Calculated properties

With HSE06 (with PBE's spin-orbit coupling added), we obtain for Au3IrI6 in P312 (gap: HSE06, wavelength: 589, thickness: 500) a calculated offset of the smallest direct gap above the band gap in the presence of spin-orbit interaction of 0.27 eV. With HSE06 (with PBE's spin-orbit coupling added), we obtain for Cd2SrI6 in P-3m1 (gap: HSE06, wavelength: 589, thickness: 500) a calculated offset of the smallest direct gap above the band gap in the presence of spin-orbit interaction of 0.08 eV.